Simulation summary

We ran vdW-DF3-opt1 on Ca2InO3F (P4/nmm) and found that its calculated minimum direct band gap is 3.167 eV.

We ran HISS on Zr2Pt2GaAs (I-42d) (with the lattice vectors of Zr2Pt2GaSb) and found that its calculated minimum direct band gap is 1.435 eV.

We ran r²SCAN+D4 on Mg2CdZn2S5 (I-4m2) and found that its calculated minimum direct band gap is 2.816 eV.

When PbTiO3 (P21/m) (-1.5% biaxial strain in the (100) plane) is calculated with PBEsol, the calculated minimum direct band gap is 2.979 eV.

When Al3GaO4 (P1) (uniaxial [001] strain of +1.2%) is calculated with evGW@r²SCAN, the calculated minimum direct band gap is 5.194 eV.

When Sn3SeS5 (R3) is calculated with HSE06+D3(BJ), the calculated minimum direct band gap is 2.222 eV.

When OsGa3 (P4_2/mnm) is calculated with TASK, the calculated minimum direct band gap is 1.392 eV.

We ran RS-DDH on HfZr2TiO8 (P-42m) (under biaxial strain of +0.5% in the (100) plane) and found that its calculated minimum direct band gap is 5.415 eV.

We ran LDA on K2YBiS4 (P2/m) (uniaxial [100] strain of +2.25%) and found that its calculated minimum direct band gap is 2.298 eV.

We ran rVV10+SOC on HfS2 (R-3m) and found that its calculated minimum direct band gap is 1.851 eV.

We ran LC-ωPBE on rock-salt BaO (Fm-3m) (at 2 GPa) and found that its calculated minimum direct band gap is 8.393 eV. When BaO (NaCl type, Fm-3m) at ambient pressure is measured, the smallest direct gap is 3.98 eV (single crystal, 2 K, direct gap at X point).

We ran GW (G0W0 from HSE06) on KLiMgTe2 (I-4m2) and found that its calculated minimum direct band gap is 4.009 eV.